| Compound | Symmetry | Case | Theory | Remark | Magnetic moment [μB per atom] |
|---|---|---|---|---|---|
| YTiInAl | P4mm | - | r2SCAN+SOC | not the ground state | 0.26 |
| Ir₂Ni | P3̄m1 | [112̄0] axis strained uniaxially by +2% | DFT (PBEsol) | - | 0.00 |
| Ni₅Ge | Cmmm | - | DFT (LDA) | - | 0.00 |
| VTl₂F₄ | I4/mmm | +2.4% equibiaxial strain in (001) | rMS-RPBEl | - | 0.43 |
| NdInOSe2 | P4/nmm | - | DFT (PBEsol) | - | 0.58 |
| Cu2InFeSe4 | I-42m | - | DFT (LDA) | - | 0.49 |
| EuTi2Ir2 | I4/mmm | - | DFT (r2SCAN) | - | 1.49 |
| Mn₅Mo | C2/m | - | DFT (r2SCAN) | doubtful | 1.52 |